Calculated properties

unimolecular rate theory on CCSD(T)//PBE0-D3(BJ) run on gaseous Mo(CH2CHCH2)4, partial pressure 10 Pa in 100 Pa of N₂ (remark: the same calculation in ωB97M-V missed its lab check on main-group rates; the program warned about an electronic state) finished: log10 of an upper bound on the total one-step unimolecular decomposition rate in s⁻¹ (300 °C) = 1.3
unimolecular rate theory on ωB97M-V//PBE0-D3(BJ) run on gaseous CH2CNCCH, 10 Pa in 100 Pa of N2 (remark: this method missed its lab check on main-group rates; faster routes may be missing; unsure, as CCSD(T) disagrees) finished: log10 of an upper bound on the total one-step unimolecular decomposition rate in s⁻¹ (100 °C) = -33.3, log10 of an upper bound on the total one-step unimolecular decomposition rate in s⁻¹ (200 °C) = -22.5, log10 of an upper bound on the total one-step unimolecular decomposition rate in s⁻¹ (300 °C) = -15.4, log10 of an upper bound on the total one-step unimolecular decomposition rate in s⁻¹ (400 °C) = -10.6, temperature at which an upper bound on the total one-step unimolecular decomposition rate reaches 0.01 s⁻¹ = 735 °C
unimolecular rate theory on ωB97M-V//PBE0-D3(BJ) run on gaseous IrH(PF3)4, partial pressure 10 Pa in 100 Pa of N₂ (remark: this method missed its lab check on main-group rates) finished: log10 of an upper bound on the total one-step unimolecular decomposition rate in s⁻¹ (200 °C) = 1.5
unimolecular rate theory on CCSD(T)//PBE0-D3(BJ) run on gaseous Pt(CH3)3Cp, partial pressure 10 Pa in 100 Pa of N₂ (remark: the same calculation in ωB97M-V missed its lab check on main-group rates; faster routes may be missing) finished: log10 of an upper bound on the total one-step unimolecular decomposition rate in s⁻¹ (300 °C) = -1.7, log10 of an upper bound on the total one-step unimolecular decomposition rate in s⁻¹ (400 °C) = 1.3